{"compound": "KLaZr2O6", "space_group": "Amm2, orthorhombic", "method": "GGA-PBE", "computed min. direct gap [eV]": 3.524}
{"compound": "CoF2", "space_group": "P42/mnm", "method": "mBJ", "computed min. direct gap [eV]": 5.928}